r2SCAN+rVV10 with HSE06 band edges run on W0.25Mo0.75Te2/PtSeTe bilayer finished: electron barrier from the lower sheet into the upper = -0.0302 eV
r2SCAN+rVV10 with HSE06 band edges run on P2O5(100) on top of hexagonal CdS(11-20) finished: valence offset (film less substrate) = -4.40 eV, conduction offset (film less substrate) = 1.02 eV
r2SCAN+rVV10 run on LaOI/MoTe2 bilayer finished: binding energy = 12.6 meV/Å², spacing = 3.91 Å, interface dipole = -0.0769 eV
r2SCAN+rVV10 run on Zr(0001)/As2S3(010) interface (remark: this method failed a lab check: work of separation) finished: work of separation = 3.69 J/m²
r2SCAN+rVV10 run on Zr(10-10)/CaO(100) interface (remark: this method failed a lab check: work of separation) finished: work of separation = 1.53 J/m²
r2SCAN+rVV10 run on CsF(110)/CuGaSe2(101) interface finished: work of separation = 0.498 J/m², shortest distance across = 1.82 Å, interface dipole = -1.70 eV
r2SCAN with HSE06 band edges run on AlGaAs2(001) covered by FeGe (remark: this method failed a lab check: a barrier's change between two contacts on one III–V crystal; this method failed a lab check: a barrier's change between two nitrides or other such compounds on Si or Ge) finished: electron barrier = 0.953 eV, hole barrier = 0.786 eV
r2SCAN+rVV10 with HSE06 band edges run on tetragonal zirconia-type HfO2(101)–Sb(0001) interface finished: electron barrier = 2.62 eV
r2SCAN+rVV10 run on SnF4(001)/AgInTe2(001) interface finished: work of separation = 0.157 J/m², shortest distance across = 3.09 Å, interface dipole = 1.12 eV
r2SCAN+rVV10 run on Cu3Ga in P63/mmc finished: work of adhesion to Zn(0001) by r2SCAN+rVV10 = 2.16 J/m², energy of the interface with Zn(0001) by r2SCAN+rVV10 = 0.13 J/m², wetting ratio with Zn(0001) by r2SCAN+rVV10 = 1.816
r2SCAN+rVV10 run on Fm-3m Cu(100) on I-4 ZnIn2Se4(100) (remark: this method failed a lab check: work of separation) finished: work of separation = 1.23 J/m²
r2SCAN+rVV10 run on TiN(100)/Ba2ZrO4(001) interface finished: shortest distance across = 2.21 Å, interface dipole = 2.39 eV
HSE06 with r2SCAN's spin-orbit shift run on CaI2/ZrS3 bilayer finished: calculated lower sheet's gap = 2.01 eV, calculated upper sheet's gap = 4.65 eV
r2SCAN+rVV10 with HSE06 band edges run on film of Sr(0001) on BaWO4(101) (remark: this method failed a lab check: a barrier's change between two metals on one substrate) finished: electron barrier = 0.794 eV, hole barrier = 5.42 eV
r2SCAN+rVV10 run on Ni(001) on ZrO2(001) (baddeleyite structure) finished: spacing = 1.48 Å
HSE06+SOC run on In0.125Ga0.875As0.125P0.875/In0.375Al0.3125Ga0.3125As on GaAs(001) finished: electron barrier from the first layer into the second = -0.208 eV, hole barrier from the first layer into the second = -0.236 eV, calculated first layer's gap = 1.77 eV, calculated second layer's gap = 1.33 eV
a dielectric-dependent hybrid+SOC run on K0.5Na0.5NbO3/La0.5Y0.5ScO3 on LaScO3(001) finished: hole barrier from the first layer into the second = 0.295 eV, calculated first layer's gap = 2.84 eV, calculated second layer's gap = 6.18 eV
r2SCAN+rVV10 with HSE06 band edges run on ZrMo2O8(001) on top of InSb(110) finished: valence offset (film less substrate) = -3.84 eV, conduction offset (film less substrate) = 0.398 eV
DFT-r2SCAN run on Co6AlSi in P4/mmm finished: strain at the best match to InP(001) that keeps its symmetry = 5.7 %, smallest cell that fits InP(001) within 2% = 140 Å², strain at the best simple match to InP(001) that keeps its symmetry = 5.7 %, strain at the best simple match to InP(001) = 5.7 %
r2SCAN+rVV10 with HSE06 band edges run on HgCdTe2(100) [zincblende (110)] on top of Ca4As2O(001), lattice match 2 finished: valence offset (film less substrate) = 0.384 eV, conduction offset (film less substrate) = -1.04 eV
r2SCAN+rVV10 with HSE06 band edges run on Fm-3m Ag(110) on Ia-3 In2O3(110) (remark: this method failed a lab check: a barrier's change between two metals on one substrate) finished: electron barrier = -0.00415 eV, hole barrier = 2.61 eV [lab value: Ag on In2O3: Schottky barrier for electrons = 0.22 eV (single crystal, melt-grown, cleaved in ultrahigh vacuum)]
r2SCAN+rVV10 run on BaO-terminated BaTiO3(001)–Rh(111) interface finished: spacing = 3.15 Å
r2SCAN+rVV10 run on MgAg(111)/Ru(0001) interface finished: work of separation = 2.86 J/m², shortest distance across = 2.65 Å, contact potential = -1.69 eV
r2SCAN+rVV10 run on Tl(0001)/La2O2Se(0001) interface finished: shortest distance across = 2.82 Å, interface dipole = 0.683 eV